Calculated properties

| Compound | Space group | System | Functional | Result |
|---|---|---|---|---|
| HfTa$_2$Nb$_3$N$_6$ | P$\bar{6}$m2 | Zr$_{\mathrm{Ta}}$ defect, 1 in every 8 substituted | BLYP | density of electronic states g(E) within roughly 0.4 eV on either side of the Fermi level 0.248 states/eV per atom |
| Ti$_3$Nb$_2$C$_2$N$_3$ | I4/mmm | - | PBEsol | density of electronic states g(E) within roughly 0.4 eV on either side of the Fermi level 0.378 states/eV per atom |
| Mn$_2$Co$_{21}$B$_6$ | Fm$\bar{3}$m | Cu$_{\mathrm{Co}}$ defect (3-fold site), 1 in every 21 substituted | PBEsol | density of electronic states g(E) within roughly 0.4 eV on either side of the Fermi level 1.148 states/eV per atom; spin polarisation in the vicinity of the Fermi level -20.77 %; total spin moment per cell 24.37 μB; largest single-site spin moment (m$_{max}$) 2.792 μB |
| Ba$_2$Nb$_5$O$_9$ | P4/mmm | Se$_{\mathrm{O}}$ defect (site 1 of 4), 1 in every 18 substituted | PBEsol | density of electronic states g(E) within roughly 0.4 eV on either side of the Fermi level 0.291 states/eV per atom |
| CoNi$_2$Cu$_5$ | Pm | neutral Ni$_{\mathrm{Cu}}$ defect (next to 11 Cu and 1 Ni), periodic cell with 32 atoms | PBEsol | density of electronic states g(E) within roughly 0.4 eV on either side of the Fermi level 0.881 states/eV per atom; spin polarisation in the vicinity of the Fermi level -45.03 %; total spin moment per cell 9.453 μB; largest single-site spin moment (m$_{max}$) 1.659 μB |
| La3IrIn3Sn2 | P-62m | - | HSE03 | density of electronic states g(E) within roughly 0.4 eV on either side of the Fermi level 0.294 states/eV per atom; isotropic shear modulus μ (Hill approximation) 47.43 GPa; Hill-averaged Young's modulus 116.1 GPa; elastic modulus C$_{11}$ 118.5 GPa; elastic modulus C$_{12}$ 38.59 GPa; elastic modulus C$_{13}$ 46.55 GPa |
| AgCuSb | P4/nmm | Pb substituting for Sb, 1 in 8 | r2SCAN | density of electronic states g(E) within roughly 0.4 eV on either side of the Fermi level 0.308 states/eV per atom |
| Os$_2$AlInO$_8$ | P$\bar{1}$ | - | r2SCAN | density of electronic states g(E) within roughly 0.4 eV on either side of the Fermi level 0.288 states/eV per atom; spin polarisation in the vicinity of the Fermi level -3.55 %; largest single-site spin moment (m$_{max}$) 1.722 μB; energy relative to the composition-weighted average of OsAlO$_4$ and OsInO$_4$ in their P21/c forms 11.86 meV atom⁻¹ |